Simulation summary

compound	case	functional	bond length averaged over the stretching bonds [Å]
α-cristobalite SiO2(101) with 4.9 single silanols per nm²	band of the Si-O stretch of OH bonded to Hf and Si (one mode per cell) at the reacting site before the step O-HfCl3* + H2 → O-HfHCl2* + HCl (earlier: HfCl4 binds at O-H and loses Cl as HCl), 1.6 nm² cell	HSE06-D3(BJ)	1.672